First-principles data

| crystal | case | method | remark | result |
|---|---|---|---|---|
| rutile-phase TiO2 doped substitutionally with 2 Y in place of Ti and interstitially with 2 Li per 8 formula units | lowest arrangement found, stress-free, space group C2, the ideal rutile cell's axes a ≤ b, single domain at 0 K and fixed strain | DFT-LDA | the same calculation in r2SCAN+rVV10 missed its lab check; functionals disagree over twofold along one direction; functionals disagree on how polar it is; the cell is polar, so this may be a frozen ferroelectric's response; undoped rutile TiO2 comes out much too soft | ⟨ε_s⟩ 61.2; static dielectric constant along a 35.4; static dielectric tensor component ε_bb 37.8; static relative permittivity along the c axis 111 |
| polar Pca2₁ ZrO2 containing Mn on 9.38% of cation sites together with compensating O-site vacancies on 4.69% of O sites | stress-free, one quasi-random Zr29Mn3O61 cell | HSE | a more distorted form of the stress-free polar phase is lower | average clamped static dielectric constant 25.9; ε_11^S (static, a = long axis) 21.3; static dielectric constant along b at fixed strain 25.5; ε_33^S (static, polar axis c) 30.8 |
| polar orthorhombic (Pca21) Hf0.5Zr0.5O2 with N on 3.12% of the anion sites and compensating vacancies on 1.56% of the O sites | stress-free, one quasi-random Hf16Zr16O61N2 cell | HSE | - | average clamped static dielectric constant 22.4; ε_11^S (static, a = long axis) 19.8; static dielectric constant along b at fixed strain 23.6; ε_33^S (static, polar axis c) 24.0 |
| monoclinic (P21/c) ZrO2 with Si on 6.25% of the cation sites | clamped to the polar phase's (001) plane at -2% biaxial strain, in its own lowest orientation, one quasi-random Zr30Si2O64 cell | GGA-PBEsol | not checked against measurements; the monoclinic phase is strongly distorted | average clamped static dielectric constant 19.6; static κ normal to the film at fixed strain, long axis out-of-plane, 2-fold axis in-plane 18.2; ε_∞ (mean) 5.19; smallest principal component of the clamped static dielectric tensor 17.8; intermediate principal component of the static permittivity tensor (clamped) 18.7; largest principal static dielectric constant at fixed strain 22.5 |
| manganese-doped Hf0.5Zr0.5O2, monoclinic P21/c polymorph, 9.38% cation-site substitution, 4.69% of O sites vacant as compensation | stress-free, one quasi-random Zr15Hf14Mn3O61 cell | r²SCAN | - | average clamped static dielectric constant 18.3; smallest principal component of the clamped static dielectric tensor 16.0; intermediate principal component of the static permittivity tensor (clamped) 19.1; largest principal static dielectric constant at fixed strain 19.7 |
| polar Pca2₁ Hf0.5Zr0.5O2 containing Ga on 6.25% of cation sites together with compensating O-site vacancies on 1.56% of O sites | stress-free, one quasi-random Hf15Zr15Ga2O63 cell | r²SCAN+rVV10 | - | average clamped static dielectric constant 24.6; ε_11^S (static, a = long axis) 20.2; static dielectric constant along b at fixed strain 25.2; ε_33^S (static, polar axis c) 28.3 |
| tetragonal (P42/nmc) Hf0.25Zr0.75O2 with uncompensated vacancies on 6.25% of the O sites | stress-free, one quasi-random Zr24Hf8O60 cell | DFT-LDA | the same calculation in r2SCAN+rVV10 missed its lab check | average clamped static dielectric constant 45.1; smallest principal component of the clamped static dielectric tensor 21.0; intermediate principal component of the static permittivity tensor (clamped) 55.1; largest principal static dielectric constant at fixed strain 59.3 |
| polar Pca2₁ ZrO2 containing Er on 6.25% of cation sites together with compensating O-site vacancies on 1.56% of O sites | (001) film at +2% biaxial strain, one quasi-random Zr30Er2O63 cell | r²SCAN+rVV10 | not checked against measurements | average clamped static dielectric constant 27.5; clamped out-of-plane dielectric constant of the film (static) 29.7; ε_∞ (mean) 4.97; ε_11^S (static, a = long axis) 22.2; static dielectric constant along b at fixed strain 30.5; ε_33^S (static, polar axis c) 29.7 |
| tetragonal (P42/nmc) HfO2 with Ge on 25% of the cation sites | stress-free, one quasi-random Hf24Ge8O64 cell | r²SCAN+rVV10 | this method missed its lab check; the tetragonal cell is distorted, and is tetragonal only on average; the cell is held, and may deform if free | average clamped static dielectric constant 27.8; smallest principal component of the clamped static dielectric tensor 16.7; intermediate principal component of the static permittivity tensor (clamped) 28.6; largest principal static dielectric constant at fixed strain 38.1 |
| polar orthorhombic (Pca21) ZrO2 with N on 3.12% of the anion sites and compensating vacancies on 1.56% of the O sites | (001) film at +2% biaxial strain, Zr32O61N2 cell | DFT-LDA | not checked against measurements | average clamped static dielectric constant 26.5; clamped out-of-plane dielectric constant of the film (static) 27.4; ε_∞ (mean) 5.59; ε_11^S (static, a = long axis) 22.9; static dielectric constant along b at fixed strain 29.1; ε_33^S (static, polar axis c) 27.4 |
| cerium-doped tetragonal-phase HfO2 (P42/nmc), doping level 6.25% of cation sites | clamped to the polar phase's (111) plane at -3% biaxial strain, in its own lowest orientation, one quasi-random Hf30Ce2O64 cell | DFT-LDA | the same calculation in r2SCAN+rVV10 missed its lab check; the tetragonal cell is distorted, and is tetragonal only on average | average clamped static dielectric constant 20.0; static ε^S_33 in the film frame, fourfold axis at ~55° to the film normal 17.0; smallest principal component of the clamped static dielectric tensor 16.4; intermediate principal component of the static permittivity tensor (clamped) 19.0; largest principal static dielectric constant at fixed strain 24.7 |
| tetragonal (P42/nmc) ZrO2 co-doped with 6.25 at.% Lu and 6.25 at.% Nb (cation basis) | stress-free, one quasi-random Zr28Lu2Nb2O64 cell | GGA-PBEsol | the same calculation in r2SCAN+rVV10 missed its lab check | average clamped static dielectric constant 48.4; smallest principal component of the clamped static dielectric tensor 21.4; intermediate principal component of the static permittivity tensor (clamped) 57.1; largest principal static dielectric constant at fixed strain 66.8 |
| yttrium-doped ZrO2, monoclinic P21/c polymorph, 12.5% cation-site substitution, 3.12% of O sites vacant as compensation | stress-free, one quasi-random Zr28Y4O62 cell | DFT-LDA | - | average clamped static dielectric constant 19.0; ε_∞ (mean) 5.10; smallest principal component of the clamped static dielectric tensor 16.4; intermediate principal component of the static permittivity tensor (clamped) 19.4; largest principal static dielectric constant at fixed strain 21.1 |
| Sr-doped tetragonal (P42/nmc) ZrO2 with Sr on 3.12% of cation sites and compensating vacancies on 1.56% of O sites | clamped to the polar phase's (001) plane at -2% biaxial strain, in its own lowest orientation, one quasi-random Zr31SrO63 cell | DFT-LDA | the same calculation in r2SCAN+rVV10 missed its lab check | average clamped static dielectric constant 38.8; mechanically clamped static dielectric constant in the film's thickness direction, with the fourfold axis in that direction 22.0; smallest principal component of the clamped static dielectric tensor 22.0; intermediate principal component of the static permittivity tensor (clamped) 42.8; largest principal static dielectric constant at fixed strain 51.6 |
| germanium-doped tetragonal-phase ZrO2 (P42/nmc), doping level 6.25% of cation sites | stress-free, one quasi-random Zr30Ge2O64 cell | r²SCAN+rVV10 | this method missed its lab check | average clamped static dielectric constant 39.3; smallest principal component of the clamped static dielectric tensor 19.4; intermediate principal component of the static permittivity tensor (clamped) 48.3; largest principal static dielectric constant at fixed strain 50.4 |
| polar Pca2₁ Hf0.5Zr0.5O2 containing Ho on 6.25% of cation sites together with compensating O-site vacancies on 1.56% of O sites | stress-free, one quasi-random Hf15Zr15Ho2O63 cell | HSE | - | average clamped static dielectric constant 22.7; ε_11^S (static, a = long axis) 19.6; static dielectric constant along b at fixed strain 24.0; ε_33^S (static, polar axis c) 24.6 |